{"formula": "the gas-phase reaction AlF → Al + F", "xc": "a collision-limit estimate on ωB97M(2)//PBE0-D3(BJ)", "remark": "not checked against measurements", "log10(k∞,max/s⁻¹) at 200 °C": -58.7, "log10(k∞,max/s⁻¹) at 300 °C": -45.7, "log10(k∞,max/s⁻¹) at 400 °C": -36.5}
{"formula": "gas-phase reaction Ti(hmds)(OMe)3 → Ti(OMe)3 + hmds", "case": "hmds: bis(trimethylsilyl)amido", "xc": "a collision-limit estimate on CCSD(T)//PBE0-D3(BJ)", "remark": "not checked against measurements", "log10(k∞,max/s⁻¹) at 200 °C": -20.1, "log10(k∞,max/s⁻¹) at 300 °C": -12.5, "log10(k∞,max/s⁻¹) at 400 °C": -7.3}
{"formula": "the gas-phase reaction NbHF4 → NbF4 + H", "xc": "a collision-limit estimate on ωB97M(2)//PBE0-D3(BJ)", "remark": "not checked against measurements", "log10(k∞,max/s⁻¹) at 200 °C": -8.7, "log10(k∞,max/s⁻¹) at 300 °C": -4.2, "log10(k∞,max/s⁻¹) at 400 °C": -1.1}
{"formula": "gas-phase reaction PH2(vinyl) → PH2 + vinyl", "xc": "a collision-limit estimate on PBE0-D3(BJ)", "remark": "not checked against measurements", "log10(k∞,max/s⁻¹) at 200 °C": -18.0, "log10(k∞,max/s⁻¹) at 300 °C": -11.6, "log10(k∞,max/s⁻¹) at 400 °C": -7.1}
{"formula": "gas-phase reaction B(vinyl)3 → B(vinyl)2 + vinyl", "xc": "a collision-limit estimate on r2SCAN-D4//PBE0-D3(BJ)", "remark": "not checked against measurements", "log10(k∞,max/s⁻¹) at 200 °C": -23.8, "log10(k∞,max/s⁻¹) at 300 °C": -16.1, "log10(k∞,max/s⁻¹) at 400 °C": -10.6}
{"formula": "gas-phase reaction [La(SiH3)3]2 → 2 La(SiH3)3", "xc": "a collision-limit estimate on ωB97M-V//PBE0-D3(BJ)", "remark": "not checked against measurements; a species has a lower, rearranged form", "log10(k∞,max/s⁻¹) at 200 °C": -12.9, "log10(k∞,max/s⁻¹) at 300 °C": -6.4, "log10(k∞,max/s⁻¹) at 400 °C": -1.9}
{"formula": "the gas-phase reaction MoCl5(OiPr) → MoCl5 + OiPr", "xc": "a collision-limit estimate on PBE0-D3(BJ)", "remark": "not checked against measurements", "log10(k∞,max/s⁻¹) at 200 °C": -1.2, "log10(k∞,max/s⁻¹) at 300 °C": 2.4, "log10(k∞,max/s⁻¹) at 400 °C": 5.0}
{"formula": "gas-phase reaction MgCp(OiPr) → MgCp + OiPr", "xc": "a collision-limit estimate on ωB97M(2)//PBE0-D3(BJ)", "remark": "not checked against measurements", "log10(k∞,max/s⁻¹) at 200 °C": -25.6, "log10(k∞,max/s⁻¹) at 300 °C": -18.0, "log10(k∞,max/s⁻¹) at 400 °C": -12.6}
{"formula": "gas-phase reaction GeCl3(NiPr2) → GeCl3 + NiPr2", "xc": "a collision-limit estimate on PBE0-D3(BJ)", "remark": "not checked against measurements", "log10(k∞,max/s⁻¹) at 200 °C": -10.6, "log10(k∞,max/s⁻¹) at 300 °C": -5.2, "log10(k∞,max/s⁻¹) at 400 °C": -1.4}
{"formula": "gas-phase reaction Hf(MeCp)Br3 → Hf(MeCp)Br2 + Br", "xc": "a collision-limit estimate on PBE0-D3(BJ)", "remark": "not checked against measurements", "log10(k∞,max/s⁻¹) at 200 °C": -28.5, "log10(k∞,max/s⁻¹) at 300 °C": -20.5, "log10(k∞,max/s⁻¹) at 400 °C": -14.9}
{"formula": "gas-phase reaction BiCl2(NCO) → BiCl2 + NCO", "xc": "a collision-limit estimate on r2SCAN-D4//PBE0-D3(BJ)", "remark": "not checked against measurements", "log10(k∞,max/s⁻¹) at 200 °C": -12.7, "log10(k∞,max/s⁻¹) at 300 °C": -7.3, "log10(k∞,max/s⁻¹) at 400 °C": -3.5}
{"formula": "gas-phase reaction [GaCl2(OAc)]2 → 2 GaCl2(OAc)", "xc": "a collision-limit estimate on PBE0-D3(BJ)", "remark": "not checked against measurements", "log10(k∞,max/s⁻¹) at 200 °C": 9.3, "log10(k∞,max/s⁻¹) at 300 °C": 11.3, "log10(k∞,max/s⁻¹) at 400 °C": 12.7}